According to HSE06, a vacant Si site in zircon-type HfSiO$_{4}$ (charge +1, spin 3/2, about Cs symmetry, nucleus: Si with 4 O at 1.63 Å, 3.69 Å from the atom with the most spin) (remark: this charge is never the stable one; a lower, rearranged state exists; the state is in doubt; the ground state is unsure; the isotropic part lacks core polarization) has an isotropic ²⁹Si hyperfine coupling a of -7.82 MHz and an axial ²⁹Si hyperfine coupling b (A∥ = a + 2b) of -0.98 MHz.
According to HSE06, Ti on Si's site in diamond cubic Si in Fd-3m (charge -1, spin 1/2, about D2d symmetry, nucleus: Si with 4 Si at 2.35 to 2.36 Å, 5.95 Å from the atom with the most spin, mean of 4 alike) (remark: sensitive to the k-mesh; the isotropic part lacks core polarization) has an isotropic ²⁹Si hyperfine coupling a of 1.73 MHz and an axial ²⁹Si hyperfine coupling b (A∥ = a + 2b) of 0.16 MHz.
At the DD-PBE0 on HSE06 geometries level, the O-O pair (O$_\text{C}$–O$_\text{C}$) in 4H-SiC (4H polytype, charge +1, spin 1/2, on the hexagonal site of C and the hexagonal site of C, about C1 symmetry, nucleus: Si with 4 C at 1.87 to 1.88 Å, 3.01 Å from the atom with the most spin) (remark: this charge is never the stable one; the isotropic part lacks core polarization) shows an isotropic ²⁹Si hyperfine coupling a of -36.2 MHz and an axial ²⁹Si hyperfine coupling b (A∥ = a + 2b) of -3.53 MHz.
At the r2SCAN on HSE06 geometries level, P replacing Si in β-Si$_{3}$N$_{4}$ (charge -2, spin 1/2, about C1 symmetry, nucleus: Si with 4 N at 1.72 to 1.74 Å, 5.18 Å from the atom with the most spin) (remark: this charge is never the stable one; the isotropic part lacks core polarization) shows an isotropic ²⁹Si hyperfine coupling a of -5.93 MHz and an axial ²⁹Si hyperfine coupling b (A∥ = a + 2b) of -0.34 MHz.
At the PBEsol on HSE06 geometries level, Be replacing Si in α-quartz SiO$_{2}$ in P3$_{2}$21 (charge -1, spin 1/2, about C1 symmetry, nucleus: Si with 4 O at 1.61 to 1.62 Å, 4.25 Å from the atom with the most spin) (remark: the isotropic part lacks core polarization) shows an isotropic ²⁹Si hyperfine coupling a of -2.99 MHz and an axial ²⁹Si hyperfine coupling b (A∥ = a + 2b) of -0.41 MHz.
At the DD-PBE0 on HSE06 geometries level, a vacancy of Ge next to interstitial F in zinc-blende SiGe in F-43m (an ordered alloy, charge -1, spin 1, about Cs symmetry, nucleus: Si with 4 Ge at 2.40 to 2.41 Å, 2.41 Å from the atom with the most spin, mean of 2 alike) (remark: the isotropic part lacks core polarization) shows an isotropic ²⁹Si hyperfine coupling a of -9.28 MHz and an axial ²⁹Si hyperfine coupling b (A∥ = a + 2b) of -2.58 MHz.